DFT results

Crystal & Space group & Functional & Remark & Highest Γ-point phonon frequency [cm⁻¹] \\
\hline
C$_{6}$H$_{14}$N$_{4}$ & C2/c & r²SCAN+rVV10 & without LO-TO splitting & 3111 \\